First-principles data

| Formula | System | Method | Remark | Result |
|---|---|---|---|---|
| SiO₂(101) surface (α-cristobalite) bearing 4.9 OH/nm² as single silanols | reaction O-H* + SbI3 → O-SbI2* + HI (first ligand exchange), in-plane supercell area 1.63 nm² | HSE06-D3(BJ)//r²SCAN+rVV10 | not checked against measurements | adsorption energy before reaction, E(adsorbed) − E(separated) -1.03 eV; overall reaction energy, from separated reactants to separated products 0.31 eV; energy of the separated products relative to the separated reactants, at the best site found 0.14 eV; reaction energy ΔE, separated reactants → adsorbed products (before desorption) -0.18 eV; desorption energy of the gaseous product 0.49 eV |
| mixed OH- and H-terminated Ge(100)-(2×1), one of each on every dimer, OH all on one side of the dimer row | reaction O-H* + Zr(NMe2)4 → O-Zr(NMe2)3* + HNMe2 (first ligand exchange), in-plane supercell area 1.28 nm² | r²SCAN+rVV10 | not checked against measurements | adsorption energy before reaction, E(adsorbed) − E(separated) -1.35 eV; overall reaction energy, from separated reactants to separated products -1.31 eV; energy of the separated products relative to the separated reactants, at the best site found -1.50 eV; reaction energy ΔE, separated reactants → adsorbed products (before desorption) -2.27 eV; desorption energy of the gaseous product 0.96 eV |
| (100) silicon with a 2×1 dimer reconstruction and every dimer atom singly Cl-terminated | etch step Cl2(g) → Cl (on a further Si) + Cl (on a further Si and its neighbour Si), with the surface's Si-Si parted (the first reaction of Cl2 near the C-Si dimer bond of (*Si)2(*SiCl)CCl; C in place of the reacting Si atom), A_cell = 1.18 nm² | rev-vdW-DF2//r²SCAN+rVV10 | not checked against measurements | E_ads = E(surface + reactant) − E(surface) − E(reactant) -0.18 eV; relative energy of the product (separated reactants = 0) -1.38 eV |
| hydroxylated m-HfO₂(1̄11), OH_t = 2.3 nm⁻² and OH_br = 2.3 nm⁻² (t = terminal, br = bridging) | reaction O-H* + V(NMe2)4 → O-V(NMe2)3* + HNMe2 (first ligand exchange), in-plane supercell area 1.31 nm² | RPBE//r²SCAN+rVV10 | not checked against measurements | adsorption energy before reaction, E(adsorbed) − E(separated) 1.08 eV; overall reaction energy, from separated reactants to separated products 0.22 eV; energy of the separated products relative to the separated reactants, at the best site found -0.22 eV; reaction energy ΔE, separated reactants → adsorbed products (before desorption) 0.90 eV; desorption energy of the gaseous product -0.68 eV |
| α-Al₂O₃(0001) after chlorination, with 5.1 terminal Cl/nm² and 5.1 bridging OH/nm² | reaction O-H* + AlCl3 → O-AlCl2* + HCl (first ligand exchange), A_cell = 1.37 nm² | HSE06-D3(BJ)//r²SCAN+rVV10 | not checked against measurements | E(pre-reaction complex) − E(surface) − E(gas-phase reactant) -0.86 eV; energy of the separated products relative to the separated reactants -0.35 eV; ΔE (separated reactants → adsorbed products, before desorption) -0.52 eV; desorption energy of the gas-phase product 0.17 eV |